We ran ωB97M-V/SMD//B3LYP-D4 on the cleavage of the Ge–O bond by HF in water for the GeF<sub>3</sub>-OSiH<sub>3</sub> cluster model of oxidized SiGe (3 extra explicit H2O, [etchant] = 1 M, associative pathway) (remark: this method missed its lab check) and found that its electronic energy of the first intermediate (adduct) relative to the separated reactants is -94.6 kJ mol⁻¹ and its ΔE(TS2) relative to separated reactants, Ge-O bond formation with H transfer is -81.3 kJ mol⁻¹.